First-principles data

near-interface O interstitial in the m-HfO₂(001)/a-SiO₂ stack, 2.3 Å into the monoclinic HfO2 from interface 2, bonded to 3 Hf at charge 0, bonded to 3 Hf at charge -2 / TASK (remark: one site in one model; the defect moves or rebonds away from this site; its depth differs with its charge; the same calculation in HSE06 missed its lab check) / (0/-2) charge transition level above the VBM of monoclinic HfO₂ 1.50 eV